[r²SCAN] KSmF4 (Pnma, #62): per-axis rms displacement of K atoms from equilibrium at 298 K = 0.112 angstrom, per-axis rms displacement of Sm atoms from equilibrium at 298 K = 0.073 angstrom, per-axis rms displacement of F atoms from equilibrium at 298 K = 0.100 angstrom
[r²SCAN] FePt2O6 (P-31m): per-axis rms displacement of Fe atoms from equilibrium at 298 K = 0.075 angstrom, per-axis rms displacement of Pt atoms from equilibrium at 298 K = 0.053 angstrom, per-axis rms displacement of O atoms from equilibrium at 298 K = 0.073 angstrom